Computed values

Formula, Space group, Case, Method, Remark, Result, experiment
KRhTe2, #166, -, WC, -, calculated width of the largest electronic gap close to E_F 0.451 eV; calculated occupied-unoccupied gap 0.451 eV, -
HgCrF6, #148, "neutral argon interstitial, supercell size: 32 atoms", B1WC, doubtful, calculated width of the largest electronic gap close to E_F 2.143 eV, -
beta-cristobalite silicon(IV) oxide, #122, "substitutional iron impurity at the silicon site, substitution level 1/8", HSE06, -, calculated width of the largest electronic gap close to E_F 2.249 eV; calculated occupied-unoccupied gap 2.249 eV; total magnetization of the cell 4 μB; maximum spin magnetic moment on a single atom 3.208 μB, "undoped SiO2 (amorphous, fused silica): band gap 9.0 eV (298 K)"
LiZnCl3, Cmc21, "Cu substituting for Zn, 1 in 6", BEEF-vdW, -, calculated width of the largest electronic gap close to E_F 3.779 eV; calculated occupied-unoccupied gap 0.257 eV, -
NaPdO6I, #149, "substitutional sulfur impurity at the oxygen site, with 16.7% sulfur", HSE06, -, calculated width of the largest electronic gap close to E_F 2.533 eV; calculated occupied-unoccupied gap 2.533 eV, -
MgTl2SnTe4, #121, -, TPSSh, -, calculated width of the largest electronic gap close to E_F 1.125 eV; calculated occupied-unoccupied gap 1.125 eV, -
B7N4P3, Imm2, "Si substituting for B (site 5 of 7), 7.14% Si", HSE06, doubtful: the cell isn't fully relaxed, calculated width of the largest electronic gap close to E_F 0.777 eV; calculated occupied-unoccupied gap 0.000 eV, -
wurtzite-stannite Cu2CdSiSe4, -, "substitutional ruthenium impurity at the cadmium site, substitution level 1/4", HISS, -, calculated width of the largest electronic gap close to E_F 1.503 eV; calculated occupied-unoccupied gap 1.503 eV, -
Rb2MgCl2Br2, #139, "neutral vacant bromine site, supercell size: 35 atoms", SCAN+rVV10, -, calculated width of the largest electronic gap close to E_F 3.686 eV; calculated occupied-unoccupied gap 0.691 eV, -
tellurium(IV) oxide, #46, "substitutional sulfur impurity at the oxygen site (site 2 of 3), substitution level 1/32", rev-vdW-DF2, -, calculated width of the largest electronic gap close to E_F 2.361 eV; calculated occupied-unoccupied gap 2.361 eV, "undoped TeO2 (α, P41212): optical gap 3.75 eV"
In4Ga4Se5Te3, #6, "neutral gallium antisite on the indium site (site 1 of 4), supercell size: 32 atoms", PBEsol+D3(BJ), -, calculated width of the largest electronic gap close to E_F 0.339 eV; calculated occupied-unoccupied gap 0.339 eV, -
ThPdPb, #216, "neutral vacant thorium site, supercell size: 24 atoms", optB88-vdW, -, calculated width of the largest electronic gap close to E_F 0.228 eV; calculated occupied-unoccupied gap 0.000 eV, -